Calculated properties

Q: What does r2SCAN+rVV10 give for the reaction SnCl2(g) + H* → SnHCl2* (insertion in a surface bond) at a surface Si atom on H-covered Si(111) (1.15 nm² cell)?
A: The change in the slab's outward dipole per supercell on going from the initial surface to the saddle point is -0.54 e Å, the Hirshfeld charge Q_Hirsh (reacting Si, TS) is 0.06 e, the Hirshfeld charge Q_Hirsh (reacting H, TS) is -0.10 e, the Hirshfeld charge Q_Hirsh (reacting Sn, TS) is 0.33 e and the Δμ (outward, per cell), adsorbed products minus pre-step surface is -0.41 e Å.